DFT results

GeHfO$_{8}$SiTi (Pm) by BLYP (remark: doubtful: it includes the strain energy of another functional's geometry) → energy of mixing from HfGe2SiO8 and HfTi2SiO8 in the Pm structure -3.018 meV/atom